Computed values

- ordered VS1.5Se0.5 (Pm): rVV10 energy of formation -0.91 eV per atom
- YLaRbKTe4 (P2/m), -0.8% equibiaxial strain in (001): SOGGA volume 36.3 Å³ per atom
- Cr3Ta4 (P6/mmm): SevenNet-l3i5 (machine-learned potential) (remark: without LO-TO splitting) top optical phonon 314 cm⁻¹
- ordered Mg0.5Cd0.5S0.5Se0.5 (Pmm2), pressurized to 1 GPa: GLLB-SC computed smallest direct gap 3.212 eV
- RhZrHf4 (P4/mmm): DFT-r2SCAN resistivity times mean free path, ρλ (along c) 24.49 10⁻¹⁶ Ω m²
- AuHf3 (Pm-3n): DFT-HSE06 volume 20.4 Å³ per atom
- AuPdO2 (R-3m): DFT-PBEsol density of states within about 0.2 eV of the Fermi level 0.605 states/eV per atom, mean Fermi velocity 3.793 10⁵ m/s, Drude plasma energy (mean over directions) 4.564 eV, Drude plasma energy (in the basal plane) 5.073 eV, Drude plasma energy (along c) 3.320 eV, resistivity times mean free path, ρλ (mean over directions) 11.51 10⁻¹⁶ Ω m²
- Te2O2I7Br (P1): mTASK computed band gap 2.05 eV
- CdZnGa4O8 (R3m), on the lattice of CdZnIn4O8: N12-SX computed band gap 1.99 eV
- ZnNiSrGe2 (I4mm): DFT-PBEsol lowest optical phonon at the zone centre (negative if imaginary) 80.18 cm⁻¹, resistivity from phonons at 300 K (in the basal plane) 21.18 μΩ cm, resistivity from phonons at 300 K (along c) 27.64 μΩ cm, electron-phonon coupling constant λ 0.539, electrons' mean free path at 300 K 6.173 nm
- Zn2Pt4Y3Ca (C2): DFT (LDA) (remark: doubtful: it includes the strain energy of another functional's geometry) energy of formation -1.00 eV per atom
- divanadium hydride (C222), fixed Ta2H cell: DFT-r2SCAN density of states within about 0.2 eV of the Fermi level 0.862 states/eV per atom, mean Fermi velocity 2.445 10⁵ m/s, Drude plasma energy (mean over directions) 3.626 eV, resistivity times mean free path, ρλ (mean over directions) 11.49 10⁻¹⁶ Ω m²
- Sn4Cd2SeTe5 (P3m1): DFT-PBEsol energy of formation -0.30 eV per atom
- Al2WTi3 (P-3m1): DFT-HSE06 volume 15.8 Å³ per atom
- Nb2SrSi2C (P4/mmm): DFT-r2SCAN density of states within about 0.2 eV of the Fermi level 0.434 states/eV per atom, Drude plasma energy (mean over directions) 2.869 eV, Drude plasma energy (in the basal plane) 3.176 eV, Drude plasma energy (along c) 2.127 eV, resistivity times mean free path, ρλ (mean over directions) 24.93 10⁻¹⁶ Ω m², resistivity times mean free path, ρλ (in the basal plane) 20.08 10⁻¹⁶ Ω m²
- CsCl-type iron monosilicide, +2% equibiaxial strain in (110): DFT-r2SCAN (remark: doubtful) mean Fermi velocity 1.440 10⁵ m/s